ordered W0.5Mo0.5O3 [#225], biaxially strained by +2.4% in the (001) plane / HSE06@PBE (remark: doubtful: the smearing may have much effect on the result) / theoretical lowest direct bandgap 1.599 eV